Simulation summary

KRhAs (P4/nmm, no. 129)
functional: rev-vdW-DF2
crystal density: 4.38 g/cm³
E_hull (compound itself excluded from the hull): -11 meV/atom
total density of states (TDOS) at EF: 0.58 per eV per atom